Computed values

According to DFT-PBEsol, Cs2AgBiI4Br2 (space group I4/mmm, no. 139) (remark: doubtful: the cell and its end members may not have kept one structure) has an energy of mixing ΔE_mix (reference states: Cs2AgBiBr6 and Cs2AgBiI6, both in space group Fm-3m) of 4.648 meV/atom.